First-principles data

Ge2Si5C5 (P3m1), neutral Si interstitial, 48-atom cell by GGA-PBEsol => density of states within about 0.4 eV of the Fermi energy 0.110 states/eV per atom
Ru3VSi2 (No. 123), neutral ruthenium-on-vanadium antisite defect (Ru_{V}), 24 atoms per supercell by GGA-PBEsol => density of states within about 0.4 eV of the Fermi energy 0.418 states/eV per atom, total spin magnetic moment of the cell 0.000 μB, maximum spin magnetic moment on a single atom 0.000 μB
Bi3Pt2Te (No. 147), selenium incorporated on the tellurium sublattice (Se_{Te}), site fraction 1/6 by GGA-PBEsol => density of states within about 0.4 eV of the Fermi energy 0.450 states/eV per atom
Ga3Ag3Mg (No. 148), neutral interstitial magnesium (Mg_{i}), 28-atom cell, μ_i = μ_i(pure element) by LDA (remark: doubtful: it includes the strain energy of another functional's geometry) => defect formation energy -0.58 eV
(010) In2AuCa surface (No. 63), 10.8 Å thin film by GGA-PBEsol => surface energy γ 0.73 J/m²
CrScS3 (No. 148), neutral scandium-site vacancy (V_{Sc}), 30-atom cell, μ_i = μ_i(pure element) by r²SCAN => defect formation energy 7.48 eV
Mn5Ge3 (No. 229) by HSE => magnetic moment 2.05 μB/atom [expt.: Mn5Ge3 (hexagonal Mn5Si3 (D8_8) type, P63/mcm): saturation moment per atom 1.56 μB (earlier measurement)]
Al4N3P (P3m1), neutral N vacancy (site 1 of 3), 32-atom cell by r²SCAN => average nearest-neighbor outward relaxation at the defect site -0.048 Å, largest displacement of a host atom 0.216 Å
Sc3Co2Pd (P4/mmm), (110) surface, 6.7 Å film by GGA-PBEsol => spin polarisation in the vicinity of the Fermi level 0.21 %, maximum spin magnetic moment on a single atom 0.112 μB
CdPb2SeTe2 (No. 156), phosphorus incorporated on the tellurium sublattice (P_{Te}) (next to 6 Pb), site fraction 1/8 by r²SCAN => a-axis length 4.390 Å, c-axis lattice parameter 10.71 Å, average distance from the dopant site to its 6 nearest neighbors 2.963 Å, change in average atomic volume -2.731 %
RaB2SnO6 (No. 148), neutral interstitial boron (B_{i}), 40 atoms per supercell by GGA-PBEsol => total spin magnetic moment of the cell 1 μB, maximum spin magnetic moment on a single atom 0.493 μB
Ga2Rh3V (No. 123) by r2SCAN+SOC => computed E_g 0.00 eV
(010) lithium monophosphide surface (No. 14), 9.8 Å thin film by PET-MAD-S 1.6 (machine-learned potential) => surface energy γ 0.76 J/m²
Cu2PS4 (No. 121) by MACE-MPA-0 (machine-learned potential) => frequency of the lowest Γ-point optical mode (negative values denote imaginary frequencies) 88.29 1/cm
TiHfSSe3 (No. 6), 2D form, 1L by r²SCAN => VBM depth below vacuum 5.67 eV
Ti3PbO7 (No. 11), antimony incorporated on the lead sublattice (Sb_{Pb}), site fraction 1/4 by AM05 (remark: doubtful: it includes the strain energy of another functional's geometry) => substitution energy E_sub 0.95 eV